cubic ZnTe, Cu_i / DD-RSH-CAM (remark: the guest may have taken a host atom's site) / nearest-neighbour Cu–Zn distance, charge state -1 2.55 angstrom